Calculated properties

Crystal & System & Functional & Remark & Number of electrons the electrode gains from the defect, from Bader analysis & Q$_{Bader}$(N) [e] \\
\hline
N on O's site in a stack of amorphous HfO$_{2}$ between TiN(111) electrodes with 5.2 more O per nm² & 1.3 Å from the electrode's outer plane at interface 1, at a site bonded to 1 Hf + 3 Ti, 8.6×10¹³ per cm² & LAK & one site in one model; unstable Bader basins & -0.34 & -1.84 \\